First-principles data

HISS+SOC run on tetragonal Zn2SnSe4 (space group P-42m) finished: volume = 25.4 Å³ per atom
vdW-DF-cx run on Cd5Ag (space group P-6m2) finished: volume = 20.0 Å³ per atom
DFT (r2SCAN) run on tetragonal MgFeGa (space group I4mm) (remark: not the ground state; doubtful) finished: volume = 15.6 Å³ per atom
DFT (r2SCAN) run on Mg2CdZnTe4 (space group P-4m2), at 3 GPa finished: volume = 30.8 Å³ per atom
DFT-PBEsol run on monoclinic Sb3AlNAs3 (space group Cm) finished: volume = 23.9 Å³ per atom
DFT (r2SCAN) run on Mg3In2 (space group P-3m1) finished: volume = 25.2 Å³ per atom
OFR2 run on SrZn3Ag2 (space group P6/mmm) finished: volume = 19.2 Å³ per atom
SevenNet-l3i5 (machine-learned potential) run on YLi5F8 (space group I-4m2) finished: volume = 10.5 Å³ per atom
PET-OMat-S (machine-learned potential) run on tetragonal Cu3PtGa4 (space group P4/mmm) finished: volume = 14.3 Å³ per atom
MACE-MPA-0 (machine-learned potential) run on hexagonal CaPdGe (space group P6_3/mmc) finished: volume = 21.5 Å³ per atom
DFT (r2SCAN) run on SrLa2SnO6 (space group R3) finished: volume = 15.7 Å³ per atom
DFT-PBEsol run on orthorhombic YCo4Sn (space group Cmmm) finished: volume = 14.8 Å³ per atom